Calculated properties

HfRhTe4 in P2/m, No. 10 | r2SCAN+rVV10 | maximum ρλ over the transport axes 150 ×10⁻¹⁶ Ω m²